[r2SCAN meta-GGA] a-GaZnO (Ga:Zn = 1:2), O atom (bonded to 1 Ga and 3 Zn; 3.29 Å from the defect) at an O vacancy (charge +2; the missing O was bonded to 2 Ga and 2 Zn; nearest metals Zn at 2.1 Å, Ga at 2.2 Å, Ga at 2.5 Å, Zn at 2.6 Å and Zn at 3.1 Å) (remark: not checked against measurements; a learned potential made the glass; includes a lasting rearrangement of the glass; without the cell's charged background, about 0.2 eV higher per unit of positive charge; with the core hole its sign may differ): O 1s XPS binding energy shift (initial-state approximation) referenced to the mean of all O sites in the defect-free film = 0.28 eV, initial-state ΔBE(O 1s) vs. the same atom without the defect = -0.16 eV
[RPBE ΔSCF on r2SCAN+rVV10 geometries] clean (110) surface of tungsten, C atom (bonded to H, 2 C and Ru, and to W of the surface) of intact adsorbed (2,4-dimethylpentadienyl)(ethylcyclopentadienyl)ruthenium, θ = 0.88 nm⁻² (remark: not checked against measurements; partly dissociated, with a bond stretched by over 18%): core-level C 1s binding-energy shift (relative to C bonded to H, 2 C and Ru in gaseous Ru(EtCp)(dmpd), 1.43, 1.43 and 2.19 Å from its heavy neighbours, after adding the adsorbate-free surface's work function) = -0.27 eV
[r2SCAN meta-GGA] cobalt disilicide [Fm3̄m], one extra Ir atom, having replaced one Co by kick-out, that Co pushed off its site: Bader charge on Ir = -2.65 e, local magnetic moment on Ir = 0 μB, relaxation volume = 10.8 Å^3, shortest Ir-Si interatomic distance = 2.42 Å
[RPBE + harmonic transition-state theory on rescaled rev-vdW-DF2 geometries and vibrations] outward hopping of atomic N at the Mo(100) facet, θ_N = 1.3 nm⁻², IS: lowest subsurface minimum at depth ≤ 2.15 Å, FS: lowest on-surface minimum (remark: the same calculation in rev-vdW-DF2 missed its lab check; run without spin, though it may be magnetic): decimal logarithm of the rate constant k in reciprocal seconds at 200 °C = -5.9, decimal logarithm of the rate constant k in reciprocal seconds at 300 °C = -2.6, decimal logarithm of the rate constant k in reciprocal seconds at 400 °C = -0.3
[ωB97M-V//ωB97X-D3(BJ)] gas-phase silylation Cu(dmap)2 + SiH2Cl2 → Cu(SiHCl2)(dmap) + Hdmap, Hdmap: 1-dimethylamino-2-propanol, dmap: 1-dimethylamino-2-propoxide (remark: not checked against measurements): enthalpy of reaction at 298 K = 89.6 kJ mol⁻¹, reaction free energy ΔG at 100 °C and 1 bar = 75.3 kJ mol⁻¹, reaction free energy ΔG at 200 °C and 1 bar = 71.9 kJ mol⁻¹, reaction free energy ΔG at 300 °C and 1 bar = 68.6 kJ mol⁻¹, reaction free energy ΔG at 400 °C and 1 bar = 65.4 kJ mol⁻¹
[harmonic transition-state theory on rev-vdW-DF2] the reaction cyclo[CCCH2CH2CCCH2CH]* + O* → cyclo[CCCH2CH2CCCHCH]* + OH* on Ir(100) (remark: this method missed its lab check on barriers): log10(kf/s⁻¹) at 200 °C, per site at unit coverages = 4.4, log10(kf/s⁻¹) at 300 °C, per site at unit coverages = 6.0, log10(kf/s⁻¹) at 400 °C, per site at unit coverages = 7.1, base-10 logarithm of the per-site reverse rate constant in s⁻¹ at 300 °C and unit coverages = 4.3
[r2SCAN+rVV10//rev-vdW-DF2] H transfer to the surface, SiHOC(CF₃)(CHC(CF₃)(O))* → SiOC(CF₃)(CHC(CF₃)(O))* + H*, on Cu(111) (remark: the same calculation in rev-vdW-DF2 missed its lab check; a lower path, on which other bonds change too, may exist): forward activation barrier from the adsorbed reactant = 0.70 eV
[G0W0@ωB97X-D3(BJ)//ωB97X-D3(BJ)] gaseous Ni(CO)3(CNMe), name: tricarbonyl(methyl isocyanide)nickel (remark: not checked against measurements): ionisation energy of occupied level 7, counted from the highest, degenerate levels grouped = 16.0 eV, ionisation energy of occupied level 8, counted from the highest, degenerate levels grouped = 16.8 eV, ionisation energy of occupied level 9, counted from the highest, degenerate levels grouped = 18.5 eV, ionisation energy of occupied level 10, counted from the highest, degenerate levels grouped = 18.9 eV, ionisation energy of occupied level 11, counted from the highest, degenerate levels grouped = 18.9 eV, ionisation energy of occupied level 12, counted from the highest, degenerate levels grouped = 25.3 eV